Calculated properties

Formula & Symmetry & System & Method & Result \\
\hline
Nb$_2$CSb MAX phase & #194 & - & DFT-r2SCAN & volume per atom 16.0 A^3/atom \\
Mn$_2$CoSi$_3$ & #65 & +4.5% uniaxial strain along [100], other dimensions held & PBEsol+DMFT & max. long-lived d moment (PM state) 1.629 μB; max. d-shell μ$_{inst}$ 2.393 μB \\